First-principles data

Pb2HfTiO6 [I4/m] by PBEsol -> theoretical band gap 2.12 eV
HfZr₂TiO₈ [I4̄2m, No. 121], (110)-plane biaxial strain: -1% by r2SCAN (remark: without LO-TO splitting) -> top optical phonon 752 cm⁻¹
TaVN₂ [Amm2, No. 38] by PBEsol -> energy of formation -1.32 eV per atom
Sr2PbZrO6 [Fm-3m] by PBE -> energy of formation -2.46 eV per atom
ordered Ge₀.₅Si₀.₅O₂ [C2/m, No. 12], under 1.5 GPa by rigid-ion Morse (force field) -> volume 8.8 Å³ per atom
fluorite-type Al₂Cu by LDA -> density of states within about 0.2 eV of the Fermi level 0.277 states/eV per atom, mean Fermi velocity 11.48 10⁵ m/s
Ti4VCN4 [R3m], +1% uniaxial strain along [0001], other dimensions held by r2SCAN -> theoretical band gap 0.00 eV
ordered Co₂Sn₀.₅Ge₀.₅ [P6̄m2, No. 187] by PBEsol -> density of states within about 0.2 eV of the Fermi level 1.555 states/eV per atom, spin polarisation near the Fermi level -45.86 %, largest spin moment on one atom 0.728 μB
Sc₂SeTe₂, two-dimensional crystal by PBE (remark: doubtful) -> ionization potential 5.40 eV
TaSiC₂ [P3m1, No. 156] by PET-OMAD-S (machine-learned potential) -> lowest optical phonon at the zone centre (negative if imaginary) 67.23 cm⁻¹
Cd₃Se₂Te [Cmc2₁, No. 36] by r2SCAN -> lowest optical phonon at the zone centre (negative if imaginary) 31.82 cm⁻¹
HfTe₂ [P3̄m1, No. 164], +2.4% strain applied along the [0001] axis by r2SCAN -> theoretical band gap 0.00 eV